Simulation summary

amorphous SiO₂ surface with an OH density of 4.1 nm⁻², reaction O-H* + MoCl5 → O-MoCl4* + HCl at a full inhibitor layer of phenylphosphonic acid (bound by PhPO3H2 + OH* → PC6H6O3* + H2O; 3.4 per nm²), 1.45 nm² supercell, gas pressure 10 Pa; transition-state theory on rev-vdW-DF2//r2SCAN+rVV10 (remark: not checked against measurements; from a constrained structure, not a true saddle; one patch of a glass that a learned potential made; the slab has a lower form; with estimated vibrations); log10[k(400 °C)/s⁻¹] for the adsorbed precursor state reacting -20.7